Simulation summary

We ran r²SCAN on ZnZr₂O [Cmcm] and found that its formation enthalpy is -1.49 eV atom⁻¹.

We ran r²SCAN on the (100) face of Ru₂Si [C2/m] (4.9 Å thick film) and found that its electron work function is 4.09 eV.

When the (001) face of monoclinic Bi₂Rh (12.3 Å thick film) is calculated with HSE, the electron work function is 4.28 eV.

When the (11-20) face of ordered MgSe₀.₅Te₀.₅ [R3m] (15.3 Å thick film) is calculated with r²SCAN, the γ_surf is 0.40 J m⁻².